Simulation summary

Q: What does ωB97M-V/SMD//B3LYP-D4 with no outer waters give for complex formation in water (C<sub>6</sub>H<sub>6</sub>O<sub>2</sub> + [Hf(OH)<sub>6</sub>]²⁻ → [Hf(C<sub>6</sub>H<sub>4</sub>O<sub>2</sub>)(OH)<sub>4</sub>]²⁻ + 2 H<sub>2</sub>O) (ligand, in any protonation state: catecholate) (remark: not checked against measurements, and ωB97M-V/SMD's mean absolute error on binding constants is 8.1 log units)?
A: The log10 of the equilibrium constant at 25 °C is 11.4 and the standard Gibbs energy of reaction at 25 °C is -65.1 kJ/mol.

Task: estimate the LDA result for Pca21-phase ZrO<sub>2</sub> doped with 6.25% Y and 3.12% Si (cation-site basis) and containing 1.56% compensating O vacancies (O-site basis) (zero stress, single Zr<sub>29</sub>Y<sub>2</sub>SiO<sub>63</sub> SQS, homogeneous polarization switching via the tetragonal phase) (remark: not checked against measurements).
Answer: switching barrier 35.1 meV per formula unit, energy of the reversed state relative to the start, with the dopants left in place 32.5 meV per formula unit and spontaneous polarization (half the charge switched along c) 43.7 μC/cm²

Q: What does ωB97M-V/SMD//B3LYP-D4 give for Ge–H bond cleavage in the germanium cluster model GeH(GeH<sub>3</sub>)<sub>2</sub>-H by HF<sub>2</sub>⁻ in aqueous solution (direct mechanism with no adduct intermediate, 3 additional explicit waters, etchant concentration 1 mol/L) (remark: this method missed its lab check)?
A: The electronic energy of the reactant complex relative to the separated reactants is -25.2 kJ/mol, the electronic energy of the transition state relative to the separated reactants (Ge-F forms, Ge-H breaks and H transfer) is 80.9 kJ/mol and the electronic energy of the product complex relative to the separated reactants is -16.7 kJ/mol.

Q: What does optB88-vdW//rev-vdW-DF2 give for breakdown of CH₃N(C)CH₂CNC already adsorbed on nickel (111) into CH₃N(C)CH₂C* and CN* (remark: the same calculation in rev-vdW-DF2 missed its lab check)?
A: The activation barrier from the adsorbed reactant is 0.45 eV.